Computed values

Bi₈Lu₇O₃₂Rh (C2, monoclinic); B3LYP (remark: with spin-orbit coupling); energy above the convex hull of competing phases 98 meV atom⁻¹
CuTe₂Ti (P2₁/m, monoclinic); DFT-r2SCAN (remark: with spin-orbit coupling); energy above the convex hull of competing phases 31 meV atom⁻¹
Bi₈Lu₇MnO₃₂ (C2, monoclinic); B3LYP (remark: with spin-orbit coupling); energy above the convex hull of competing phases 95 meV atom⁻¹
SSi (Cmcm, orthorhombic); r2SCAN+D4; energy above the convex hull of competing phases 580 meV atom⁻¹
CsCl-type TmAu (Pm-3m); DFT-r2SCAN (remark: with spin-orbit coupling); energy above the convex hull of competing phases 36 meV atom⁻¹
Na3MoO4 (P-1); r2SCAN+U; energy above the convex hull of competing phases -1 meV atom⁻¹
As₂S₅Tl₄ (Cm, monoclinic); r2SCAN+rVV10 (remark: with spin-orbit coupling); energy above the convex hull of competing phases 41 meV atom⁻¹
PtSe (P4₂/m, tetragonal); r2SCAN+rVV10 (remark: with spin-orbit coupling); energy above the convex hull of competing phases 43 meV atom⁻¹
MgIn2Te4 (I-4); r2SCAN+rVV10; energy above the convex hull of competing phases -11 meV atom⁻¹
As₂₅Ga₂₇N₂ (P1, triclinic); DFT-r2SCAN; energy above the convex hull of competing phases 54 meV atom⁻¹
Cu₁₆Mg₈MoSn₇Te₃₂ (I4̄2m, tetragonal); r2SCAN+rVV10 (remark: with spin-orbit coupling); energy above the convex hull of competing phases 56 meV atom⁻¹
Mg₂O₃Zn (Cmc2₁, orthorhombic); DFT-HSE06; energy above the convex hull of competing phases 57 meV atom⁻¹